Simulation summary

[DFT (PBEsol)] Au4 Nb1 V3 (space group I4/mmm) (remark: doubtful): ΔH_mix relative to NbAu (P4/mmm) and VAu (P4/mmm) = 9.469 meV/atom, ν_H = 0.336, longitudinal wave velocity of the polycrystalline aggregate = 4.362 km/s, transverse acoustic velocity v_T in polycrystalline form = 2.166 km/s, Debye temperature from elastic constants = 289.9 K